| compound | symmetry | case | theory | work function Φ [eV] |
|---|---|---|---|---|
| Cr3TeSe2(010) surface | Cmcm, no. 63 | - | r2SCAN+rVV10 | 4.8 |
| TiNb5C4 | C2/m | (100) surface | r2SCAN meta-GGA | 4.2 |
| NiFeY6(110) surface | P21/m, no. 11 | - | r2SCAN meta-GGA | 3.3 |
| Li2VMo3N6 | P63/mcm | (11-20) surface | r2SCAN meta-GGA | 3.7 |
| Ta2CN(101) surface | I41/amd, no. 141 | - | r2SCAN meta-GGA | 3.2 |
| Pd2V(012) surface | Pnma, no. 62 | - | r2SCAN meta-GGA | 4.3 |
| RhV(111) surface | I41/amd, no. 141 | - | r2SCAN meta-GGA | 4.3 |
| Ni3Ba6O11(001) surface | Immm, no. 71 | - | r2SCAN meta-GGA | 2.8 |
| fluorite-type lead(IV) oxide(111) surface | - | - | r2SCAN+rVV10 | 7.2 |
| FeCo4SiB2 | I4/mcm | (102) surface | r2SCAN meta-GGA | 4.8 |
| ZnBe3Mn12Nb8(10-1) surface | P2/m, no. 10 | spin polarization neglected | GGA-PBEsol | 4.3 |
| PdNi4(105) surface | I4/mmm, no. 139 | - | r2SCAN+rVV10 | 4.9 |
| Ni3MoTi4(201) surface | P4/mmm, no. 123 | spin polarization neglected | r2SCAN meta-GGA | 4.2 |
| Fe2CaSi2(105) surface | I4/mmm, no. 139 | - | r2SCAN meta-GGA | 3.4 |
| CoYSi2(105) surface | Immm, no. 71 | spin polarization neglected | r2SCAN meta-GGA | 3.9 |
| PdRh3Fe4(201) surface | P4/mmm, no. 123 | - | r2SCAN meta-GGA | 4.7 |
| B2 CoGa | Pm-3m | (221) surface | r2SCAN meta-GGA | 4.6 |
| Fe5Mn2(1-22) surface | P-1, no. 2 | - | r2SCAN meta-GGA | 4.6 |
| Al2Fe3B2(061) surface | Cmmm, no. 65 | - | r2SCAN meta-GGA | 4.7 |
| TiLaN2(102) surface | P4/nmm, no. 129 | - | r2SCAN meta-GGA | 3.5 |
| Pd3CoAs2(10-11) surface | P-62m, no. 189 | spin polarization neglected | r2SCAN meta-GGA | 4.8 |
| Al3Mn2Th(11-21) surface | P6/mmm, no. 191 | - | r2SCAN meta-GGA | 4.0 |
| CrNb4C4(100) surface | I4/m, no. 87 | - | r2SCAN meta-GGA | 3.8 |
| Sc4As3(100) surface | Pnma, no. 62 | - | r2SCAN+rVV10 | 3.5 |